First-principles data

At the transition-state theory on rev-vdW-DF2//r2SCAN+rVV10 level, the reaction O-H* + MoO2Cl2 → O-MoO2Cl* + HCl at a full inhibitor layer of tris(dimethylamino)(methyl)silane (bound by SiMe(NMe2)3 + H* → SiC5H15N2* + C2H7N; 1.4 per nm²), less one molecule per cell, on a-SiO2 with a surface OH coverage of 4.1 per nm² (1.45 nm² cell, gas at 10 Pa) (remark: not checked against measurements; one patch of a glass that a learned potential made; the slab has a lower form; with estimated vibrations) shows a kB T² d ln k/dT for the reaction from the adsorbed state at 400 °C of 0.70 eV, a lg(k/s⁻¹) for the reaction starting from the adsorbed state, 400 °C of 8.0, a log10 kr (reverse reaction, kr in s⁻¹) at 400 °C of 8.8, an Ea for desorption of the gaseous product (Arrhenius, 400 °C) of 0.49 eV, a common logarithm of k_des in s⁻¹ for the volatile product at 400 °C of 12.3 and a log10 of the reactive uptake coefficient at 400 °C of -5.3.